Computed values

Compound  Symmetry  System  Functional  Remark  Result  lab value
Cu3Sn  Pm-3m, cubic  -  rMS-RPBEl  -  D(E) averaged from about 0.2 eV below to about 0.2 eV above E_F 0.274 states/eV per atom; average v_F 11.06 10⁵ m/s  -
TiNb2Mo3  Amm2  (010) surface, 6.8 Å film  AM05  -  D(E) averaged from about 0.2 eV below to about 0.2 eV above E_F 1.299 states/eV per atom  -
Sc2IrAl  P4/mmm, tetragonal  -  HSEsol  -  D(E) averaged from about 0.2 eV below to about 0.2 eV above E_F 0.284 states/eV per atom; average v_F 8.845 10⁵ m/s  -
Pd8SbSe2  C2/m, monoclinic  (100) face, 20.9 Å thick film  r2SCAN meta-GGA  -  D(E) averaged from about 0.2 eV below to about 0.2 eV above E_F 0.444 states/eV per atom  -
Au2Cu  -  (001) film, about 11 Å thick, with Zn for the outermost Au  HSE06 hybrid DFT  -  D(E) averaged from about 0.2 eV below to about 0.2 eV above E_F 0.249 states/eV per atom  -
CaYPt2  Amm2, orthorhombic  (010) face, 9.6 Å thick film  HSE06 hybrid DFT  -  D(E) averaged from about 0.2 eV below to about 0.2 eV above E_F 0.452 states/eV per atom  -
Cr2CoGe  F-43m  (110) surface, 6.0 Å film  GGA-PBEsol  doubtful  D(E) averaged from about 0.2 eV below to about 0.2 eV above E_F 1.125 states/eV per atom; largest local magnetic moment (spin contribution) 2.380 μB  -
Ti3W4  Fmm2, orthorhombic  (100) face, 7.9 Å thick film  r2SCAN meta-GGA  -  D(E) averaged from about 0.2 eV below to about 0.2 eV above E_F 1.102 states/eV per atom  -
ZrNb3C3  R3m  (11-20) surface, 4.7 Å film  HISS  -  D(E) averaged from about 0.2 eV below to about 0.2 eV above E_F 0.521 states/eV per atom  -
WSi  P4/nmm, tetragonal  (100) face, 11.0 Å thick film  GGA-PBEsol  -  D(E) averaged from about 0.2 eV below to about 0.2 eV above E_F 0.508 states/eV per atom  -
TaPd5Al4  P4/mmm, tetragonal  (101) face, 11.6 Å thick film  vdW-DF2  -  D(E) averaged from about 0.2 eV below to about 0.2 eV above E_F 0.548 states/eV per atom  -
ZrTi4Ir  C2/m  (010) surface, 6.7 Å film  SG4  -  D(E) averaged from about 0.2 eV below to about 0.2 eV above E_F 1.625 states/eV per atom  -
C40 VSi2  P6422  -  DFT-LDA  -  D(E) averaged from about 0.2 eV below to about 0.2 eV above E_F 0.583 states/eV per atom  -
La3GeN  P4/mbm, tetragonal  -  rev-vdW-DF2  -  D(E) averaged from about 0.2 eV below to about 0.2 eV above E_F 0.860 states/eV per atom  -
InSn3Bi  P21/m  (100) surface, 7.7 Å film  HSE06 hybrid DFT  doubtful  D(E) averaged from about 0.2 eV below to about 0.2 eV above E_F 0.438 states/eV per atom  -
L21 MnRh2Al  -  (110) face, 4.2 Å thick film  HISS  -  D(E) averaged from about 0.2 eV below to about 0.2 eV above E_F 0.283 states/eV per atom; largest local magnetic moment (spin contribution) 4.453 μB  -
Pt6Pd5Ga  Immm, orthorhombic  (001) face, 17.5 Å thick film  DFT-LDA  -  D(E) averaged from about 0.2 eV below to about 0.2 eV above E_F 1.401 states/eV per atom  -
Au2In3  P63/mmc  (0001) surface, 19.9 Å film  GGA-PBEsol  doubtful  D(E) averaged from about 0.2 eV below to about 0.2 eV above E_F 0.423 states/eV per atom  -
MnAl  Pm-3m, cubic  -  LDA (VWN)  -  D(E) averaged from about 0.2 eV below to about 0.2 eV above E_F 1.187 states/eV per atom; average v_F 2.249 10⁵ m/s; electron spin polarization in an energy window around E_F -72.22 %; largest local magnetic moment (spin contribution) 1.944 μB  MnAl (τ, P4/mmm): ordered moment = 1.94 μB (for Mn)
LaYRuCu  F-43m, cubic  (110) face, 12.2 Å thick film  r2SCAN meta-GGA  -  D(E) averaged from about 0.2 eV below to about 0.2 eV above E_F 0.595 states/eV per atom  -
MgYPd  -  (001)-oriented film, approximately 13 Å thick, indexed in the ordered unit cell, with Lu on the outermost Y sites  HSE06 hybrid DFT  -  D(E) averaged from about 0.2 eV below to about 0.2 eV above E_F 0.558 states/eV per atom  -
Y4CTe2  C2/m, monoclinic  (110) face, 10.9 Å thick film  r2SCAN meta-GGA  -  D(E) averaged from about 0.2 eV below to about 0.2 eV above E_F 0.600 states/eV per atom  -
In3Se2  R-3m, rhombohedral  -  HSE06 hybrid DFT  -  D(E) averaged from about 0.2 eV below to about 0.2 eV above E_F 0.201 states/eV per atom  -
MgYPd4Sn2  R-3m, rhombohedral  (11-20) face, 11.5 Å thick film  GGA-PBEsol  -  D(E) averaged from about 0.2 eV below to about 0.2 eV above E_F 0.459 states/eV per atom  -